DFT results

formula; system; functional; remark; log10 of the rate of crossing the barrier in s⁻¹ (from the gas at 1 Torr, per free site, 25 °C); log10 of the rate of crossing the barrier in s⁻¹ (from the gas at 1 Torr, per free site, 250 °C); log10 of the rate of crossing the barrier in s⁻¹ (from the gas at 1 Torr, per free site, 600 °C); log10 of the rate constant of crossing the barrier in s⁻¹ (from the adsorbed state, 25 °C); log10 of the rate constant of crossing the barrier in s⁻¹ (from the adsorbed state, 250 °C); log10 of the rate constant of crossing the barrier in s⁻¹ (from the adsorbed state, 600 °C)
Si(111), with one H on each top Si atom; etch step (*Si)SiCl3 + Cl2(g) → *SiCl + SiCl4(g) (Cl2 breaking the last Si-Si back bond), 1.15 nm² cell; transition-state theory on r²SCAN+rVV10; "this method missed its lab check on barriers; a lower path may exist"; -13.0; -6.4; -2.8; -7.1; 1.1; 5.5